Simulation summary

Within DFT-PBEsol, tetragonal Ca1 Co1 Fe1 Ge2 (space group I-4m2) (on the lattice of CaIrFeGe2) is found to have a density of states N(E) averaged over approximately EF ± 0.2 eV of 0.632 states/eV per atom, a spin polarisation in the vicinity of the Fermi level of -28.15 %, a largest single-site spin moment (m_max) of 0.672 μB, a magnetocrystalline anisotropy energy density (positive for an easy axis) of -0.380 MJ/m³ and an atomic orbital magnetic moment (most magnetic element) of 0.019 μB.
Within N12, monoclinic Co5 Ni2 (space group C2/m) is found to have a density of states N(E) averaged over approximately EF ± 0.2 eV of 1.041 states/eV per atom, a spin polarisation in the vicinity of the Fermi level of -71.71 % and a largest single-site spin moment (m_max) of 1.569 μB.